Simulation summary

ScIrCoAl (space group F-43m); PET-OMat-S (machine-learned potential); formation energy -0.8 eV per atom